Simulation summary

compound & case & method & remark & infrared intensity (per cell, field normal to the surface) [km/mol] \\
\hline
(101)-oriented alpha-cristobalite SiO2 with 4.9 Q3 Si-OH surface sites per nm² & band of the antisymmetric C-H stretch of CH3 bonded to C (4 modes per cell) at the reacting site after the step O-H* + Hf(MeCp)2Me(OMe) → O-Hf(MeCp)2Me* + MeOH, A_cell = 1.6 nm² & rev-vdW-DF2 & not checked against measurements; the product may have lower forms & 8.3 \\